At the r²SCAN level, an interstitial Au atom in m-HfO₂ (total magnetic moment 0 μB for q = +3 and 1 μB for q = +2) (remark: one charge is never the lowest (negative U); from an extrapolated curve; such barriers missed their lab check, and real ones can be far lower) shows a classical activation energy for electron capture at charge +3, from the CC diagram of 0.68 eV.